First-principles data

pristine Mo(110), surface Mo atom (bonded to 10 Mo, and to 2 C of the adsorbate; level with the adsorbate-free surface's top heavy atom) beside intact adsorbed (2,4-dimethylpentadienyl)(ethylcyclopentadienyl)ruthenium, θ = 0.89 nm⁻²
functional: PBEsol ΔSCF on r2SCAN+rVV10 geometries
remark: its lab check passed, but had no case like this; partly dissociated, with a bond stretched by over 18%
Mo 3d5/2 BE (vs. EF, one-point calibration to experiment): 227.61 eV
Mo 3d5/2 chemical shift referenced to the substrate's own Mo 3d5/2 line: -0.29 eV

(-111)-oriented monoclinic HfO2 with a hydroxylated surface holding 2.3 terminal OH, 2.3 bridged OH and 2.3 H2O per square nanometre, Mo atom (bonded to 6 C) of intact adsorbed Mo(CO)6, θ = 0.76 nm⁻²
functional: r2SCAN ΔSCF on r2SCAN+rVV10 geometries
remark: its lab check passed, but had no case like this; its calibration, in a metal, may not carry over; less sure for a transition metal in a compound
EB(Mo 3d5/2) (adsorbate-free surface E_vac = 0, calibrated to one experimental line): 234.39 eV